formula  symmetry  case  theory  remark  result  observed
SnP2O6F2  P-3  -  r²SCAN+D3(BJ)  -  energy of formation -2.45 eV/atom  -
In$_{2}$ScCu$_{3}$O$_{6}$  C2/m, #12  -  LAK  doubtful: it includes the strain energy of another functional's geometry  energy of mixing from CuInO2 and CuScO2 in the R-3m structure 16.84 meV/atom  -
GaZn$_{3}$ScO$_{6}$  R3m, #160  neutral gallium-on-zinc antisite defect (site 3 of 3), 33-atom simulation cell, with respect to the elemental phases  LDA  doubtful: it includes the strain energy of another functional's geometry  defect formation energy 0.16 eV  -
ZnCa$_{2}$SrO$_{4}$  Cmcm, #63  -  r²SCAN  -  lattice constant a 3.381 Å; lattice constant b 11.42 Å; lattice constant c 11.67 Å  -
Al$_{4}$GaSc$_{3}$N$_{8}$  Cm, #8  neutral scandium interstitial, 32-atom simulation cell, with respect to the elemental phases  HSE06  doubtful: it includes the strain energy of another functional's geometry  defect formation energy 5.47 eV  -
ZnY$_{6}$Te$_{2}$  P-62m, #189  neutral zinc-on-tellurium antisite defect, periodic cell with 27 atoms  r²SCAN+SOC  -  density of states within about 0.4 eV of the Fermi level 1.193 states/eV per atom  -
GeSiO4  Cmmm  (010) surface, 15.3 Å film  r²SCAN+D3(BJ)-ATM  -  calculated band gap 3.12 eV  -
HgCdSeTe(11-20)  R3m, #160  6.7 Å thick film  r²SCAN  -  mean distance to the nearest neighbour 2.665 Å; distance between the film's outermost nuclei 5.026 Å; shortest distance between two atoms 2.597 Å  -
titanium monosilicide(010)  Cmcm, #63  4.7 Å thick film  HSE06  -  density of states within about 0.2 eV of the Fermi level 0.217 states/eV per atom  -
IrMnTiGe(110)  F-43m, #216  6.3 Å thick film  PBEsol  -  largest spin moment on one atom 2.831 μB  -
hcp Ru  P63/mmc  Al substituting for Ru, 1 in 36  r²SCAN  -  lattice constant a 2.703 Å; lattice constant c 4.273 Å; mean distance from the doped site to its 12 nearest neighbours 2.701 Å; change in volume per atom 0.176 %  -
GaZn$_{4}$Pt$_{5}$  P4/mmm, #123  -  PET-OMat-S (machine-learned potential)  -  energy of formation -0.56 eV/atom  -
Sn$_{4}$InAlMn$_{6}$Zr  P-6m2, #187  -  PET-OMat-S (machine-learned potential)  -  bulk modulus 84 GPa  -
Ga2AlB2As5  R3m  Ge substituting for Ga (site 2 of 2), 1 in 6  HSE06  -  substitution energy 1.68 eV  -
CdMgS$_{2}$(100)  Pna2$_{1}$, #33  10.6 Å thick film  r²SCAN  -  electron affinity 3.70 eV  -
CuNi$_{3}$Fe$_{2}$  P4/mmm, #123  -  PET-OMat-S (machine-learned potential)  -  bulk modulus 168 GPa  -
RhRuCaC$_{2}$(100)  I-4m2, #119  3.7 Å thick film  PBEsol  -  surface energy 1.49 J/m2  -
AuAgK$_{2}$S$_{2}$  C2/m, #12  -  HSE03  -  calculated smallest direct gap 3.130 eV  -
silver tricyanomethanide  Ima2, #46  two-dimensional crystal, 1L  r²SCAN+D3(BJ)  doubtful  mean electron mass 2.88 m_e  -
CoNi5Zn6  Cmmm  (010) surface, 11.6 Å film  r²SCAN  -  density of states within about 0.2 eV of the Fermi level 0.455 states/eV per atom  -
CaLiSb  Pnma, #62  -  HSE12  -  calculated smallest direct gap 1.310 eV; median energy of the optical transitions 3.968 eV  -
HgCdMgTe$_{3}$  Cm, #8  aluminum incorporated on the mercury sublattice, 1 out of 6  PET-OMAD-S (machine-learned potential)  -  substitution energy -0.42 eV  -
AlIn$_{3}$As$_{4}$(11-20)  P3m1, #156  10.5 Å thick film  optPBE-vdW  doubtful: it includes the strain energy of another functional's geometry  surface energy 0.52 J/m2  -
ZnMgSe$_{2}$  Pna2$_{1}$, #33  -  optB88-vdW  -  mean electron mass 0.15 m_e  -
IrBaP(010)  Cmce, #64  7.7 Å thick film  r²SCAN  -  mean distance to the nearest neighbour 2.562 Å; distance between the film's outermost nuclei 6.462 Å; shortest distance between two atoms 2.163 Å  -
Pt$_{3}$Se$_{4}$Te$_{2}$  R3, #146  bromine incorporated on the tellurium sublattice (site 2 of 2), 1 out of 8  TM  -  density of states within about 0.4 eV of the Fermi level 0.345 states/eV per atom  -
Al$_{5}$CoHf  P4/mmm, #123  neutral hafnium-on-aluminum antisite defect (12-fold site), periodic cell with 28 atoms  rSCAN  -  density of states within about 0.4 eV of the Fermi level 0.380 states/eV per atom  -
NbZrLaN$_{3}$  P2$_{1}$/m, #11  -  mBEEF  doubtful: it includes the strain energy of another functional's geometry  energy of formation -1.54 eV/atom  -
chalcopyrite silver gallium selenide  -  rhodium incorporated on the gallium sublattice, 1 out of 10  HSE06  -  calculated widest gap near the Fermi level 0.442 eV; calculated gap between filled and empty levels 0.111 eV  undoped AgGaSe2 (chalcopyrite, I-42d): band gap = 1.8 eV (298 K)
CsCl-type InRh  -  gallium incorporated on the indium sublattice, 1 out of 16  HSE06  -  density of states within about 0.4 eV of the Fermi level 0.397 states/eV per atom  -
AlIrSc$_{2}$(110)  P4/mmm, #123  9.3 Å thick film  HSE06  doubtful: it includes the strain energy of another functional's geometry  surface energy 1.54 J/m2  -
InAlPt$_{6}$  Fm-3m, #225  -  HSE06  -  Poisson's ratio (Hill average) 0.346; longitudinal speed of sound in a polycrystal 4.388 km/s; transverse speed of sound in a polycrystal 2.129 km/s; elastic Debye temperature 286.5 K  -